Computed values

| Crystal | Symmetry | Functional | Result |
|---|---|---|---|
| Hg₂PoTe | P4/mmm, tetragonal | HISS | electronic DOS in a window of about ±0.4 eV centered on the Fermi energy 0.411 states/eV per atom; ΔE_mix vs. Fm3̄m HgPo and Fm3̄m HgTe 4.440 meV/atom |
| Pd₂ZrHfGe₄ | P4mm, tetragonal | DFT (PBEsol) | electronic DOS in a window of about ±0.4 eV centered on the Fermi energy 0.516 states/eV per atom |